Calculated properties

Task: estimate the PBEsol result for the (110) surface plane of cubic NiCu intermetallic [Pm-3m] (9.8 Å film).
Answer: magnetic moment 0.13 μB per atom

Task: estimate the r²SCAN result for Ru2RhCo2 [R3m].
Answer: magnetic moment 0.89 μB per atom

Task: estimate the PBEsol result for orthorhombic cadmium cobalt fluoride (CdCoF4) [Cmmm].
Answer: magnetic moment 0.50 μB per atom

Task: estimate the PBEsol result for the (110) surface plane of cubic manganese silicide (Mn3Si) [Fm-3m] (7.9 Å film) (remark: doubtful: the run may have ended in a false, metastable or unconverged electronic or spin state).
Answer: magnetic moment 0.86 μB per atom